Simulation summary

1. 2H-tungsten(IV) telluride: PET-OMat-S (machine-learned potential) (remark: doubtful: it includes the strain energy of another functional's geometry) formation enthalpy -0.1 eV per atom; vs experiment: WTe2 (Pmn21): formation enthalpy = -38 kJ/mol (single crystal, 298.15 K, fluorine combustion calorimetry)
2. Nb2V2CN3 (Cm): PBE formation enthalpy -0.9 eV per atom
3. ZnSiS3 (R3m, #160): optB88-vdW formation enthalpy -0.6 eV per atom
4. ordered Cd0.5Hg0.5IrO3 (Amm2, #38): PBE formation enthalpy -0.6 eV per atom
5. ordered Na0.5Li0.5Se0.25S0.75 (P3m1, #156): revPBE formation enthalpy -0.9 eV per atom
6. ordered Bi3SbSe0.5S0.5Te5 (P1, #1): PBE+D3(BJ) formation enthalpy -0.2 eV per atom
7. B2 CoFe: LDA (remark: doubtful: it includes the strain energy of another functional's geometry) formation enthalpy 0.1 eV per atom
8. SnPb3O4, sheet: r2SCAN+rVV10 (remark: doubtful: it includes the strain energy of another functional's geometry) formation enthalpy -1.3 eV per atom
9. Co3Si2 (P-6m2, #187): MACE-MPA-0 (machine-learned potential) formation enthalpy -0.3 eV per atom
10. diplatinum silicide (I4/mmm, #139): optB86b-vdW formation enthalpy -0.7 eV per atom; vs experiment: formation enthalpy = -213 kJ/mol (298 K)
11. CSi2 (Cm, #8): PET-OMAD-S (machine-learned potential) formation enthalpy 0.2 eV per atom
12. In2Ga3AlN6 (Cm, #8): PBE formation enthalpy -0.4 eV per atom
13. chalcopyrite InGaP2 (I-42d): vdW-DF2 (remark: doubtful: it includes the strain energy of another functional's geometry) formation enthalpy -0.2 eV per atom
14. Fe3Pt2Ni3 (P-4m2, #115): r²SCAN (remark: doubtful: it includes the strain energy of another functional's geometry) formation enthalpy -0.2 eV per atom
15. SnGeS2Se2 (Pm), sheet, 1 layer: LDA (remark: doubtful: it includes the strain energy of another functional's geometry) formation enthalpy -0.3 eV per atom
16. Si3GeO8 (P-4m2): MACE-MPA-0 (machine-learned potential) formation enthalpy -2.6 eV per atom
17. Zr2AlRu3 (P-3m1): r²SCAN formation enthalpy -0.8 eV per atom
18. CoAuAgGa (P4mm, #99): PET-OMat-S (machine-learned potential) formation enthalpy 0.0 eV per atom
19. TaWSi4 (Cmmm, #65): MACE-MPA-0 (machine-learned potential) formation enthalpy -0.4 eV per atom
20. PbGeSi (Cm, #8): PBEsol formation enthalpy 0.3 eV per atom
21. vacancy-ordered double perovskite cesium chlorostannate: PET-OMAD-S (machine-learned potential) formation enthalpy -1.6 eV per atom
22. AuCuSn2 (R3, #146): PBEsol formation enthalpy -0.1 eV per atom
23. ordered Zn0.5Cd0.5CuF4 (I422, #97): SevenNet-0 (machine-learned potential) formation enthalpy -1.8 eV per atom
24. TaNbWSe6 (Cm, #8): SevenNet-l3i5 (machine-learned potential) (remark: doubtful: it includes the strain energy of another functional's geometry) formation enthalpy -0.7 eV per atom